Computed values

A Ru dopant on an Al site (RuAl) in CuAu-ordered Ga0.5Al0.5As (ordered alloy) was studied in DFT (r2SCAN), where its nearest-neighbour distance dNN of Ru (neighbour: As), charge +1 equals 2.37 Å, its displacement of Ru from the lattice site in charge state +1 equals 0.04 Å, its nearest-neighbour distance dNN of Ru (neighbour: As), charge 0 equals 2.39 Å, its displacement of Ru from the lattice site in charge state 0 equals 0.07 Å, its nearest-neighbour distance dNN of Ru (neighbour: As), charge -2 equals 2.42 Å and its displacement of Ru from the lattice site in charge state -2 equals 0.00 Å. electron attachment to an isolated As(SH)3 molecule with dissociation into neutral As(SH)2 and the SH⁻ anion was studied in r²SCAN-D4//ωB97X-D3(BJ) (remark: not checked against measurements), where its thermodynamic threshold energy at 0 K equals 0.16 eV.